First-principles data

PBE run on monoclinic Lu₂O₃ finished: smallest separation between any lutetium atom and another atom = 2.166 Å